Calculated properties

## CoGa5 (space group I4/mcm), Al substituting for Ga (2-fold site), 1 in 20
HSE06 results
electronic density of states near the Fermi level (within about 0.4 eV): 0.251 states/eV per atom

## tetragonal OsO₂Cl₂ (space group I4/mmm, no. 139)
rMS-RPBEl results
electronic density of states near the Fermi level (within about 0.2 eV): 0.673 states/eV per atom
spin polarisation near the Fermi level: -31.48 %
maximum local spin moment: 0.290 μB

## HBiSe2O6, neutral O vacancy (site 5 of 6) in a sheet, 30-atom cell
r2SCAN+D3(BJ) results
calculated largest energy gap near the Fermi level: 2.555 eV
calculated energy gap between occupied and unoccupied states: 2.555 eV

## rhombohedral Ti₃Ru₄Zn (space group R3̄m, no. 166), (112̄0) slab, 4.3 Å film
PBEsol results
electronic density of states near the Fermi level (within about 0.2 eV): 1.143 states/eV per atom

## cubic RhNiAl₂ (space group Fm3̄m, no. 225), (110) slab, 16.6 Å film
HSE03+SOC results
remark: doubtful: it includes the strain energy of another functional's geometry
surface energy γ: 1.6 J m⁻²

## monoclinic Ga₅AlP₄As₂ (space group Cm, no. 8)
PBEsol results
bulk modulus: 80 GPa

## orthorhombic ScInZnN (space group Cmcm, no. 63)
r2SCAN results
density: 5.859 g/cc
average nearest-neighbour interatomic distance: 2.428 Å
unit-cell parameter a: 3.526 Å
length of lattice vector b: 17.78 Å
c-axis lattice parameter: 4.324 Å
mean Sc–neighbor distance (2 nearest neighbors): 2.124 Å

## Pt4NiAu (space group P4/mmm)
PBEsol results
remark: doubtful
magnetization M: 0.2 μB/atom